Simulation summary

wurtzite AlN (P63mc), C on N's site next to C on N's site, charge +1, spin 1/2, about Cs symmetry, nucleus: Al with 3 N at 1.89 Å and 2 C at 1.94 to 2.30 Å, 1.94 Å from the atom with the most spin by hybrid DFT (HSE06) (remark: this charge is never the stable one; the isotropic part lacks core polarization) -> ²⁷Al principal hyperfine constant Aii (smallest in magnitude) -7.91 MHz, ²⁷Al principal hyperfine constant Aii (middle in magnitude) -8.75 MHz, aluminum-27 A-tensor principal value with the largest magnitude -10.1 MHz
alpha-alumina (No. 167), complex of Zr on the Al site and Zn on the Al site, charge +1, spin 1/2, about C1 symmetry, nucleus: Al with 6 O at 1.85 to 2.02 Å, 2.02 Å from the atom with the most spin by hybrid DFT (HSE06) (remark: the isotropic part lacks core polarization) -> ²⁷Al principal hyperfine constant Aii (smallest in magnitude) -7.47 MHz, ²⁷Al principal hyperfine constant Aii (middle in magnitude) -9.68 MHz, aluminum-27 A-tensor principal value with the largest magnitude -10.0 MHz